{"compound": "Ca6CBi2", "space_group": "P-3m1", "system": "(20-23) surface", "method": "r²SCAN", "work function [eV]": 2.95}
{"compound": "TlPbCuSiO4", "space_group": "P-1", "method": "r2SCAN+U", "calculated least direct gap [eV]": 2.09}